DFT results

SnSeTe in C2/m, no. 12, on the lattice of PtSeTe | PBEsol+SOC | theoretical band gap E_g: 0.0 eV
CaAgP in P63/mmc | r2SCAN meta-GGA | theoretical density: 4.753 g/cm³ | average nearest-neighbor distance: 2.716 Å | lattice constant a: 4.323 Å | lattice parameter c: 7.724 Å | Ca-site bond length averaged over the 12 nearest neighbours: 3.156 Å
MoNbAl2 in P4/mmm | DFT (PBEsol) | E_f: -0.2 eV/atom
TiSnS4 in P-3m1, no. 164, +2.25% biaxial strain in the (0001) plane | r2SCAN+D3(BJ) | theoretical band gap E_g: 0.6 eV
SrAgAl6 in P4/mmm, no. 123 | r2SCAN+SOC | mean density of states in a window of roughly ±0.2 eV centred on E_F: 0.281 states/eV per atom
ZrSnTe4 in P2/m, no. 10 | DFT-LDA | E_f: -0.5 eV/atom
lead metaantimonate in C2/m, no. 12 | DFT (PBEsol) | effective mass of electrons: 0.49 m_e
Hf2SnPtS8 in P3m1, no. 156 | r2SCAN+rVV10 | E_f: -1.2 eV/atom